{"compound": "tetragonal Sr2Cu2CoO2S2", "space_group": "I4/mmm", "method": "r2SCAN", "net spin moment [μB/atom]": 0.00}
{"compound": "GeNb3Te6", "space_group": "Pnma", "method": "r²SCAN+rVV10", "remark": "the magnetic order is undecided", "net spin moment [μB/atom]": 0.00}
{"compound": "beta-gallium oxyhydroxide", "space_group": "Pmn21", "method": "HSE06+D3", "net spin moment [μB/atom]": 0.00}
{"compound": "rock-salt zirconium mononitride", "method": "r²SCAN+rVV10", "net spin moment [μB/atom]": 0.00}
{"compound": "ThBi", "space_group": "Fm-3m", "method": "r²SCAN+rVV10", "net spin moment [μB/atom]": 0.00}
{"compound": "monazite-type BiPO4", "space_group": "P21/c", "method": "r2SCAN", "net spin moment [μB/atom]": 0.00}
{"compound": "triclinic KCu4(PO4)3", "space_group": "P-1", "method": "r2SCAN", "net spin moment [μB/atom]": 0.00}
{"compound": "MnCo5Al2", "space_group": "P4/mmm", "method": "r2SCAN", "net spin moment [μB/atom]": 1.25}